Task: estimate the B1WC result for C$_{20}$H$_{18}$ in C2, no. 5 (+3.6% isotropic strain within the (001) plane).
Answer: computed band gap 4.07 eV

Q: What does PBEsol+D3 give for Rb2Ga2PbSn in P4mm (remark: doubtful)?
A: The density of states within about 0.2 eV of the Fermi level is 0.418 states/eV per atom.

Q: What does r2SCAN give for intermetallic Pd$_{5}$Hg in P4/mmm, no. 123?
A: The density is 12.77 g/cm³, the mean distance to the nearest neighbour is 2.755 Å, the lattice constant a is 2.933 Å, the lattice constant c is 11.08 Å and the mean distance from the Hg site to its 12 nearest neighbours is 2.884 Å.

Task: estimate the r2SCAN result for intermetallic TaW$_{4}$Mo$_{4}$ in I4/mmm, no. 139.
Answer: volume 16.0 Å³ per atom

Task: estimate the v2-sregTM result for intermetallic Ti$_{3}$Pb in Pm$\bar{3}$m, no. 221.
Answer: density of states within about 0.2 eV of the Fermi level 1.474 states/eV per atom and mean Fermi velocity 1.828 10⁵ m/s

Task: estimate the MACE-MPA-0 (machine-learned potential) result for intermetallic CoPt$_{2}$Zn in P4mm, no. 99.
Answer: elastic constant C44 95.15 GPa, Poisson's ratio (Hill average) 0.340, longitudinal speed of sound in a polycrystal 4.301 km/s, transverse speed of sound in a polycrystal 2.119 km/s and elastic Debye temperature 293.5 K

Task: estimate the PBEsol result for PbHgSe$_{2}$ (lead mercury selenide) in C2/m, no. 12.
Answer: density of states within about 0.2 eV of the Fermi level 0.170 states/eV per atom

Task: estimate the OFR2 result for intermetallic PdPt$_{2}$Al in P4/mmm, no. 123.
Answer: density of states within about 0.2 eV of the Fermi level 0.750 states/eV per atom and mean Fermi velocity 3.834 10⁵ m/s

Task: estimate the PBEsol+U result for YCuO$_{3}$ (yttrium copper oxide) in R$\bar{3}$c, no. 167.
Answer: volume 10.5 Å³ per atom

Q: What does r2SCAN give for P1 Sn1 Te2 Y4 in Imma, no. 74?
A: The lattice constant a is 8.598 Å, the lattice constant b is 12.18 Å, the lattice constant c is 8.606 Å, the density is 5.607 g/cm³ and the mean distance to the nearest neighbour is 3.009 Å.

Q: What does r2SCAN give for intermetallic LiTiPtGa in F$\bar{4}$3m, no. 216 (in the LiZrPtGa lattice)?
A: The hole mass (harmonic mean over directions) is 0.982 m_e and the median energy of the optical transitions is 2.462 eV.

Task: estimate the r2SCAN result for BaLaAgS$_{3}$ (barium lanthanum silver sulfide) in Cmcm, no. 63.
Answer: mean electron mass 0.81 electron masses